First-principles data

Pt/Ni/Ru(0001) surface (T = 25 °C, p = 1 Pa)
functional: RPBE
remark: counted from water less hydrogen
energy of adsorbed O: 2.24 eV

Au3Ag/Au(111) under +2% strain at 300 °C and 100 Pa
functional: VASP (RPBE)
remark: counted from water less hydrogen
energy of adsorbed O: 2.32 eV

Cu3Pd-covered Ir(111) at P = 100 Pa and T = 35 °C
functional: RPBE
remark: counted from water less hydrogen
energy of adsorbed O: 0.81 eV

Pt/Ru(0001), 175 °C, 1000 Pa
functional: VASP (RPBE)
remark: counted from water less hydrogen
energy of adsorbed O: 1.92 eV

Cu3Pt-covered Ir(111) at P = 1000 Pa and T = 25 °C
functional: RPBE
remark: counted from water less hydrogen
energy of adsorbed O: 1.02 eV

Os3Au/Ru(0001) under −1% strain at 150 °C and 100 Pa
functional: RPBE
remark: counted from water less hydrogen
energy of adsorbed O: -0.13 eV

ruthenium (0001) held at 300 °C under a pressure of 100 Pa
functional: VASP (RPBE)
remark: counted from water less hydrogen
energy of adsorbed O: -0.21 eV

+1.5% strained Cu(111) at 100 Pa and 400 °C
functional: our DFT code (PBE)
remark: counted from water less hydrogen
energy of adsorbed O: 0.89 eV

Pt3In/Ru(0001) at −2% strain, 25 °C, 1 Pa
functional: RPBE
remark: counted from water less hydrogen
energy of adsorbed O: 2.08 eV

+1% strained Pt/Ir/Au(111) surface at a temperature of 300 °C and a pressure of 100 Pa
functional: our DFT code (PBE)
remark: counted from water less hydrogen
energy of adsorbed O: 0.89 eV

Os3Pd/Os(0001) at −1.5% strain, 25 °C, 1 Pa
functional: VASP (RPBE)
remark: counted from water less hydrogen
energy of adsorbed O: -0.17 eV

Os3Ag/Os(0001) under −1% strain at 300 °C and 1000 Pa
functional: our DFT code (PBE)
remark: counted from water less hydrogen
energy of adsorbed O: -0.47 eV